Computed values

short-circuited IrO2(100)/HfO2(001)/IrO2(100) capacitor with a polar Pca2_1 film and O-terminated electrodes, 8 cation planes thick, rutile IrO2 strained to fit the film, abrupt single-domain model, polarization counted from cubic fluorite, polarized from bottom to top, with one O moved from the film's outermost layer into the electrode at the top interface, one per 79 Å², neutral cell / RPBE on r2SCAN+rVV10 geometries (remark: the same calculation in r2SCAN+rVV10 missed its lab check; the electrode is strained by up to 5.1%; the film became distorted at an interface) / reaction energy for oxygen transfer from the film into the electrode: 5.50 eV
short-circuited TiB2(0001)/Hf0.5Zr0.5O2(001)/TiB2(0001) capacitor with a polar Pca2_1 film and Ti-terminated electrodes, 8 cation planes thick, ordered alloy, AlB2-type TiB2 strained to fit the film, abrupt single-domain model, polarization counted from cubic fluorite, polarized from bottom to top, with one O moved from the film's outermost layer into the electrode at the top interface, one per 79 Å², neutral cell / PBEsol on r2SCAN+rVV10 geometries (remark: the same calculation in r2SCAN+rVV10 missed its lab check; includes a change in the film far from the defect) / reaction energy for oxygen transfer from the film into the electrode: 6.31 eV
shorted FeCAP made of (001)-oriented Pca21 Hf0.5Zr0.5O2 and V(110) electrodes, 8 cation planes thick, ordered alloy, bcc V strained to fit the film, abrupt single-domain model, polarization counted from cubic fluorite, polarized from bottom to top, with one O moved from the film's outermost layer into the electrode at the top interface, one per 79 Å², neutral cell / LDA on r2SCAN+rVV10 geometries (remark: the same calculation in r2SCAN+rVV10 missed its lab check) / reaction energy for oxygen transfer from the film into the electrode: 0.15 eV